{"compound": "CaCu2V2O8", "space_group": "P21/c", "method": "r2SCAN+U", "net spin moment [μB/atom]": 0.00}
{"compound": "CsAu2Bi2", "space_group": "I4/mmm", "method": "r2SCAN+rVV10", "net spin moment [μB/atom]": 0.00}
{"compound": "YZnSn", "space_group": "P63/mmc, #194", "method": "r2SCAN+rVV10", "net spin moment [μB/atom]": 0.00}
{"compound": "Pb15ZnTe16", "space_group": "R3m, #160", "method": "HSEsol", "net spin moment [μB/atom]": 0.00}
{"compound": "CrTiTaO6", "space_group": "P42nm, #102", "method": "DFT-r2SCAN", "net spin moment [μB/atom]": 0.00}
{"compound": "CeRhCd2", "space_group": "Cmcm, #63", "method": "DFT-r2SCAN", "net spin moment [μB/atom]": 0.00}
{"compound": "Ta8Ag", "space_group": "I4/mmm, #139", "method": "DFT-r2SCAN", "net spin moment [μB/atom]": 0.00}
{"compound": "delafossite CuCoO2", "space_group": "R-3m", "method": "DFT-r2SCAN", "net spin moment [μB/atom]": 0.00}
{"compound": "Gd4Ga2O9", "space_group": "P21/c", "method": "DFT-r2SCAN", "remark": "the magnetic order is undecided", "net spin moment [μB/atom]": 0.00}
{"compound": "Ag3SbO4", "space_group": "P4122", "method": "DFT-HSE06", "net spin moment [μB/atom]": 0.00}
{"compound": "B2 FeRh", "space_group": "Pm-3m", "method": "DFT-r2SCAN", "net spin moment [μB/atom]": 2.21, "observed": "saturation moment per atom 1.85 μB (CsCl-type, polycrystal, 52.0 at.% Rh; high-temperature ferromagnetic phase, extrapolated to 0 K, magnetization)"}
{"compound": "KTeF5", "space_group": "Pbcm, #57", "method": "r2SCAN+rVV10", "net spin moment [μB/atom]": 0.00}
{"compound": "defect chalcopyrite ZnGa2Te4", "space_group": "I-4, #82", "method": "r2SCAN+rVV10", "net spin moment [μB/atom]": 0.00}
{"compound": "GdCo3B2", "space_group": "P6/mmm, #191", "method": "DFT-r2SCAN", "remark": "the magnetic order is undecided", "net spin moment [μB/atom]": 0.00, "observed": "saturation moment per atom 1.07 μB"}
{"compound": "L11 PdPt", "space_group": "R-3m", "method": "r2SCAN+rVV10", "remark": "the magnetic order is undecided", "net spin moment [μB/atom]": 0.33}
{"compound": "Be16Si16BiAs15P16", "space_group": "P1, #1", "method": "r2SCANh", "net spin moment [μB/atom]": 0.00}